First-principles data

PBEsol gives Mn2YPN [Cmcm] an a-axis lattice constant of 3.571 Å, a cell parameter along the b axis of 10.31 Å and a c-axis length of 6.665 Å.